{"compound": "Sn2NpNa3Te6", "space_group": "#12", "method": "r2SCAN+rVV10", "DOS at E_F [per eV per atom]": 0.33}
{"compound": "InZnYCa", "space_group": "#99", "method": "DFT (r2SCAN)", "DOS at E_F [per eV per atom]": 0.42}
{"compound": "Ni6WTi", "space_group": "#187", "method": "DFT (r2SCAN)", "DOS at E_F [per eV per atom]": 0.40}
{"compound": "SrAu2Sn3", "space_group": "C2/m", "method": "DFT (r2SCAN)", "DOS at E_F [per eV per atom]": 0.33}
{"compound": "Zn6Cu5Rh", "space_group": "#65", "method": "DFT (r2SCAN)", "DOS at E_F [per eV per atom]": 0.31}
{"compound": "Pd6Cu2Ga", "space_group": "Fmmm", "method": "DFT (r2SCAN)", "DOS at E_F [per eV per atom]": 0.43}
{"compound": "SnAg3Y2Se6", "space_group": "#12", "method": "DFT (r2SCAN)", "DOS at E_F [per eV per atom]": 0.19}
{"compound": "Os2ThGe2", "space_group": "#139", "method": "DFT (r2SCAN)", "DOS at E_F [per eV per atom]": 0.50}
{"compound": "Y2Bi2O", "space_group": "C2/m", "method": "r2SCAN+rVV10", "DOS at E_F [per eV per atom]": 0.22}
{"compound": "In4AgIr", "space_group": "#140", "method": "DFT (r2SCAN)", "DOS at E_F [per eV per atom]": 0.49}
{"compound": "SnAu4La2Ge3", "space_group": "#115", "method": "DFT (r2SCAN)", "DOS at E_F [per eV per atom]": 0.38}
{"compound": "CuPt15Ni4", "space_group": "#123", "method": "DFT (r2SCAN)", "DOS at E_F [per eV per atom]": 1.20}